## RbMgCrCl6 in P312
PET-OMat-S (machine-learned potential) results
softest optical mode frequency at q = 0 (negative if unstable): 54.51 1/cm

## NbCoNiAl in P4/nmm
DFT (PBEsol) results
theoretical density: 7.651 g/cc
average nearest-neighbour interatomic distance: 2.546 Å